- amorphous oxide with a metal composition of In:Ga:Zn = 5:1:6, O atom (of a hydroxyl; neighbours In at 2.15 Å (which has 6 O), In at 2.19 Å (6 O), In at 2.37 Å (5 O); H at 0.971 Å; 0.97 Å from the defect) at interstitial H (charge +1; as a hydroxyl; nearest metals In at 2.6 Å, In at 2.6 Å, In at 2.7 Å, In at 2.8 Å and Zn at 3.5 Å): LAK with a full core hole on r2SCAN geometries (remark: such values missed their lab check; a learned potential made the glass; includes a lasting rearrangement of the glass) O K-edge onset energy relative to that of the same atom in the defect-free cell 2.08 eV, E_centroid(with defect) − E_centroid(without defect) for the same atom's O K-edge absorption 1.18 eV
- amorphous In-Ga-Zn oxide (In:Ga:Zn = 10:1:1), O atom (of a hydroxyl; neighbours In at 2.12 Å (which has 6 O), In at 2.27 Å (5 O), In at 2.31 Å (6 O); H at 1.002 Å; 1.0 Å from the defect) at interstitial H (charge +1; as a hydroxyl; nearest metals In at 2.7 Å, In at 2.7 Å, In at 2.8 Å, In at 2.8 Å and In at 2.9 Å): r2SCAN with a full core hole (remark: such values missed their lab check; a learned potential made the glass) O K-edge onset energy relative to that of the same atom in the defect-free cell 2.12 eV, E_centroid(with defect) − E_centroid(without defect) for the same atom's O K-edge absorption 1.22 eV
- amorphous In-Ga oxide (In:Ga = 3:1), O atom (neighbours Ga at 1.84 Å (which has 4 O), In at 2.11 Å (5 O), In at 2.21 Å (6 O); 2.57 Å from the defect) at an O vacancy (charge 0; the missing O was bonded to 2 In and 2 Ga; nearest metals Ga at 1.8 Å, In at 1.9 Å, Ga at 2.2 Å, In at 2.7 Å and Ga at 3.3 Å): LAK with a full core hole on r2SCAN geometries (remark: such values missed their lab check; a learned potential made the glass; it may ionize in a larger cell) O K-edge onset energy relative to that of the same atom in the defect-free cell 0.03 eV, E_centroid(with defect) − E_centroid(without defect) for the same atom's O K-edge absorption 0.05 eV
- a-InGaZnO4 (cooling rate 270 K/ps), O atom (of those within 4 Å) whose 1s level changes most at an O vacancy (charge +2): r2SCAN with half a core hole (remark: such values missed their lab check; a learned potential made the glass; some sites aren't minima in HSE06; some sites include a lasting rearrangement of the glass) O K-edge onset shift relative to the same atom without the defect, averaged over 16 sites -0.33 eV, O K-edge XANES onset shift vs. the same atom without the defect (min of 16 sites) -1.53 eV, O K-edge XANES onset shift vs. the same atom without the defect (max of 16 sites) 0.71 eV, 1σ dispersion of the change in onset position of the oxygen K absorption edge over 16 sites 0.56 eV, O K-edge XAS onset shift vs. the same atom without the defect (mean of the 3 sites with 1 In and 2 Ga nearest neighbors) -0.31 eV, shift of the onset of the O K-edge absorption (relative to the same atom without the defect, mean over the 4 sites where it's bonded to 1 In, 1 Ga and 2 Zn) -0.11 eV
- amorphous oxide with a metal composition of In:Ga:Zn = 1:3:6, O atom (neighbours Zn at 1.91 Å (which has 3 O), Ga at 1.93 Å (4 O), Zn at 1.99 Å (4 O), Zn at 2.17 Å (4 O); 2.67 Å from the defect) at an O vacancy (charge 0; the missing O was bonded to 1 Ga and 3 Zn; nearest metals Zn at 1.5 Å, Ga at 1.5 Å, Zn at 2.0 Å, Zn at 2.3 Å and Zn at 3.4 Å): r2SCAN with half a core hole (remark: such values missed their lab check; a learned potential made the glass) O K-edge onset energy relative to that of the same atom in the defect-free cell -0.34 eV, E_centroid(with defect) − E_centroid(without defect) for the same atom's O K-edge absorption -0.24 eV
- amorphous In-Ga-Zn oxide (In:Ga:Zn = 1:3:2), O atom (of those within 4 Å) whose 1s level changes most at an O vacancy (charge 0): LAK with a full core hole on r2SCAN geometries (remark: such values missed their lab check; a learned potential made the glass) O K-edge XANES onset shift vs. the same atom without the defect (max of 16 sites) 0.36 eV, 1σ dispersion of the change in onset position of the oxygen K absorption edge over 16 sites 0.35 eV, O K-edge XAS onset shift vs. the same atom without the defect (mean of the 4 sites with 2 Ga and 1 Zn nearest neighbors) 0.00 eV, O K-edge XAS onset shift vs. the same atom without the defect (mean of the 3 sites with 1 Ga and 3 Zn nearest neighbors) -0.07 eV, O K-edge XAS onset shift vs. the same atom without the defect (mean of the 3 sites with 1 In and 2 Ga nearest neighbors) -0.40 eV, shift of the onset of the O K-edge absorption (relative to the same atom without the defect, mean over the 3 sites where it's bonded to 1 In, 2 Ga and 1 Zn) -0.52 eV
- amorphous oxide of In and Zn in the atomic ratio 1:3, O atom (neighbours Zn at 1.99 Å (which has 4 O), In at 2.06 Å (4 O), In at 2.18 Å (5 O), In at 2.44 Å (5 O); 2.7 Å from the defect) at an O vacancy (charge 0; the missing O was bonded to 2 In and 1 Zn; nearest metals Zn at 1.6 Å, In at 1.9 Å, In at 2.3 Å, Zn at 2.7 Å and Zn at 3.1 Å): r2SCAN with half a core hole (remark: such values missed their lab check; a learned potential made the glass; it may ionize in a larger cell) O K-edge onset energy relative to that of the same atom in the defect-free cell -0.57 eV, E_centroid(with defect) − E_centroid(without defect) for the same atom's O K-edge absorption -0.20 eV
- amorphous oxide with a metal composition of In:Ga:Zn = 3:1:1, O atom (neighbours Zn at 1.93 Å (which has 4 O), Zn at 1.94 Å (4 O), Zn at 1.96 Å (4 O), In at 2.09 Å (5 O); 2.98 Å from the defect) at an O vacancy (charge +2; the missing O was bonded to 2 In and 2 Zn; nearest metals Zn at 2.2 Å, Zn at 2.7 Å, In at 2.9 Å, Ga at 3.1 Å and Ga at 3.1 Å): r2SCAN with a full core hole (remark: such values missed their lab check; a learned potential made the glass) O K-edge onset energy relative to that of the same atom in the defect-free cell -0.23 eV, E_centroid(with defect) − E_centroid(without defect) for the same atom's O K-edge absorption 0.15 eV
- amorphous oxide with a metal composition of In:Ga:Zn = 2:1:1, O atom (of a hydroxyl; neighbours In at 2.22 Å (which has 5 O), In at 2.30 Å (6 O), In at 2.45 Å (6 O); H at 0.986 Å; 0.99 Å from the defect) at interstitial H (charge +1; as a hydroxyl; nearest metals In at 2.6 Å, Ga at 2.6 Å, In at 2.6 Å, Ga at 2.6 Å and In at 2.9 Å): r2SCAN with a full core hole (remark: such values missed their lab check; a learned potential made the glass; includes a lasting rearrangement of the glass) O K-edge onset energy relative to that of the same atom in the defect-free cell 1.57 eV, E_centroid(with defect) − E_centroid(without defect) for the same atom's O K-edge absorption 0.72 eV
- amorphous oxide of In and Zn in the atomic ratio 1:1, O atom (of a hydroxyl; neighbours Zn at 2.13 Å (which has 4 O), In at 2.19 Å (6 O), In at 2.20 Å (6 O); H at 1.010 Å; 1.01 Å from the defect) at interstitial H (charge +1; as a hydroxyl; nearest metals Zn at 2.4 Å, Zn at 2.6 Å, In at 2.6 Å, In at 2.8 Å and In at 3.0 Å): LAK with a full core hole on r2SCAN geometries (remark: such values missed their lab check; a learned potential made the glass) O K-edge onset energy relative to that of the same atom in the defect-free cell 1.62 eV, E_centroid(with defect) − E_centroid(without defect) for the same atom's O K-edge absorption 1.34 eV
- am-Ga2O3, O atom (neighbours Ga at 1.87 Å (which has 4 O), Ga at 1.89 Å (4 O), Ga at 1.90 Å (5 O); 2.65 Å from the defect) at an O vacancy (charge 0; the missing O was bonded to 3 Ga; nearest metals Ga at 1.5 Å, Ga at 1.6 Å, Ga at 2.5 Å, Ga at 3.3 Å and Ga at 3.3 Å): LAK with a full core hole on r2SCAN geometries (remark: such values missed their lab check; a learned potential made the glass) O K-edge onset energy relative to that of the same atom in the defect-free cell 0.11 eV, E_centroid(with defect) − E_centroid(without defect) for the same atom's O K-edge absorption -0.10 eV
- amorphous In-Ga-Zn oxide (In:Ga:Zn = 1:2:1), O atom (of a hydroxyl; neighbours Ga at 2.03 Å (which has 5 O), Ga at 2.05 Å (5 O), Zn at 2.22 Å (5 O); H at 0.981 Å; 0.98 Å from the defect) at interstitial H (charge +1; as a hydroxyl; nearest metals Ga at 2.4 Å, Ga at 2.4 Å, Zn at 2.4 Å, Ga at 2.7 Å and Zn at 2.9 Å): r2SCAN with a full core hole (remark: such values missed their lab check; a learned potential made the glass) O K-edge onset energy relative to that of the same atom in the defect-free cell 1.84 eV, E_centroid(with defect) − E_centroid(without defect) for the same atom's O K-edge absorption 0.47 eV
- amorphous In-Ga oxide (In:Ga = 1:1), O atom (of a hydroxyl; neighbours Ga at 1.92 Å (which has 5 O), In at 2.21 Å (6 O), In at 2.52 Å (6 O); H at 0.969 Å; 0.97 Å from the defect) at interstitial H (charge +1; as a hydroxyl; nearest metals Ga at 2.4 Å, In at 2.6 Å, Ga at 2.9 Å, In at 3.0 Å and In at 3.2 Å): r2SCAN with a full core hole (remark: such values missed their lab check; a learned potential made the glass) O K-edge onset energy relative to that of the same atom in the defect-free cell 2.25 eV, E_centroid(with defect) − E_centroid(without defect) for the same atom's O K-edge absorption 1.04 eV
- amorphous oxide with a metal composition of In:Ga:Zn = 3:1:2, O atom (neighbours Zn at 1.89 Å (which has 4 O), Zn at 1.99 Å (5 O), In at 2.15 Å (5 O), In at 2.39 Å (4 O); 3.57 Å from the defect) at an O vacancy (charge 0; the missing O was bonded to 2 In and 1 Ga; nearest metals In at 1.7 Å, In at 1.9 Å, Ga at 2.3 Å, In at 3.3 Å and In at 3.7 Å): r2SCAN with half a core hole (remark: such values missed their lab check; a learned potential made the glass; it may ionize in a larger cell) O K-edge onset energy relative to that of the same atom in the defect-free cell 0.01 eV, E_centroid(with defect) − E_centroid(without defect) for the same atom's O K-edge absorption 0.02 eV
- amorphous oxide with a metal composition of In:Ga:Zn = 2:2:1, O atom (of a hydroxyl; neighbours Zn at 1.99 Å (which has 4 O), In at 2.17 Å (5 O), In at 2.59 Å (6 O); H at 1.010 Å; 1.01 Å from the defect) at interstitial H (charge +1; as a hydroxyl; nearest metals Zn at 2.4 Å, In at 2.6 Å, In at 2.7 Å, Zn at 2.8 Å and Ga at 2.9 Å): r2SCAN with half a core hole (remark: such values missed their lab check; a learned potential made the glass) O K-edge onset energy relative to that of the same atom in the defect-free cell 1.70 eV, E_centroid(with defect) − E_centroid(without defect) for the same atom's O K-edge absorption 1.22 eV
- amorphous oxide with a metal composition of In:Ga:Zn = 5:1:3, O atom (neighbours Ga at 1.85 Å (which has 4 O), Zn at 1.97 Å (4 O), In at 2.11 Å (5 O), Zn at 2.46 Å (3 O); 3.19 Å from the defect) at an O vacancy (charge 0; the missing O was bonded to 2 In and 2 Zn; nearest metals Zn at 1.7 Å, Zn at 1.8 Å, In at 2.4 Å, In at 2.7 Å and Zn at 2.7 Å): r2SCAN with a full core hole (remark: such values missed their lab check; a learned potential made the glass) O K-edge onset energy relative to that of the same atom in the defect-free cell -0.41 eV, E_centroid(with defect) − E_centroid(without defect) for the same atom's O K-edge absorption 0.02 eV
- amorphous oxide with a metal composition of In:Ga:Zn = 4:1:1, O atom (of a hydroxyl; neighbours Zn at 2.08 Å (which has 4 O), In at 2.17 Å (5 O), In at 2.31 Å (5 O); H at 1.009 Å; 1.01 Å from the defect) at interstitial H (charge +1; as a hydroxyl; nearest metals Zn at 2.4 Å, In at 2.5 Å, In at 2.6 Å, In at 2.7 Å and In at 2.7 Å): LAK with a full core hole on r2SCAN geometries (remark: such values missed their lab check; a learned potential made the glass) O K-edge onset energy relative to that of the same atom in the defect-free cell 1.41 eV, E_centroid(with defect) − E_centroid(without defect) for the same atom's O K-edge absorption 1.36 eV
- amorphous oxide with a metal composition of In:Ga:Zn = 1:1:2, O atom (of a hydroxyl; neighbours Ga at 1.97 Å (which has 5 O), Zn at 2.10 Å (4 O), Zn at 2.21 Å (4 O); H at 0.971 Å; 0.97 Å from the defect) at interstitial H (charge +1; as a hydroxyl; nearest metals Ga at 2.3 Å, Zn at 2.4 Å, Zn at 2.5 Å, Zn at 2.6 Å and In at 3.1 Å): r2SCAN with a full core hole (remark: such values missed their lab check; a learned potential made the glass) O K-edge onset energy relative to that of the same atom in the defect-free cell 1.46 eV, E_centroid(with defect) − E_centroid(without defect) for the same atom's O K-edge absorption 0.44 eV
- amorphous oxide with a metal composition of In:Ga:Zn = 1:1:4, O atom (neighbours In at 2.05 Å (which has 4 O), In at 2.25 Å (6 O), In at 2.27 Å (6 O), Zn at 2.28 Å (4 O); 1.96 Å from the defect) at an O vacancy (charge +2; the missing O was bonded to 1 In and 3 Zn; nearest metals Zn at 1.9 Å, Zn at 2.1 Å, In at 2.2 Å, Zn at 2.5 Å and Zn at 3.6 Å): LAK with a full core hole on r2SCAN geometries (remark: such values missed their lab check; a learned potential made the glass) O K-edge onset energy relative to that of the same atom in the defect-free cell -0.97 eV, E_centroid(with defect) − E_centroid(without defect) for the same atom's O K-edge absorption -0.83 eV